Calculated properties

r2SCAN predicts that Ti2N2O in Cmc21 has a static dielectric constant of 11.3. PBEsol predicts that Cd1 O7 V2 Zn1 in C2 has a static dielectric constant of 23.3. PBEsol gives Br4 K2 Te1 in I4/mmm a static dielectric constant of 7.8. PBEsol gives La2 Lu1 O6 Y1 in P2$_1$/c a static dielectric constant of 37.8. N12 gives BaSrMgS2I2 in I4mm a static dielectric constant of 14.7. r2SCAN+D4 predicts that ordered SiS$_{1.5}$Se$_{0.5}$ in Cm has a static dielectric constant of 5.2. PBEsol gives K1 O4 Se1 in P$\bar{1}$ a static dielectric constant of 5.9. PBEsol predicts that LiCuZnHfS4 in P222 has a static dielectric constant of 9.5. PBEsol gives In2 S3 Se1 Zn1 in Cm (remark: doubtful) a static dielectric constant of 10.7. PBEsol gives half-Heusler TaCoSn a static dielectric constant of 31.0. SG4 predicts that Be1 Os1 Si1 in I4mm has a static dielectric constant of 32.7. PBEsol predicts that ordered Mg$_{0.5}$Zn$_{0.5}$Se in Cm has a static dielectric constant of 8.7. r2SCAN predicts that Li4 Na2 O12 W3 in P$\bar{1}$ has a static dielectric constant of 4.8. PBEsol gives Pb3P2Se6 in P-3 (remark: doubtful) a static dielectric constant of 30.8. PBEsol gives B1 Cl2 O3 Rb1 Zn2 in R32 a static dielectric constant of 5.1. PBEsol predicts that ordered Mg$_{0.5}$Zn$_{1.5}$GeO$_4$ in R$\bar{3}$m has a static dielectric constant of 11.6.